Computed values

formula; space group; system; theory; remark; EA [eV]
ordered GaTe₀.₅Se₀.₅; P3m1; ultrathin sheet, 4L; HSE06@PBE; doubtful; 3.65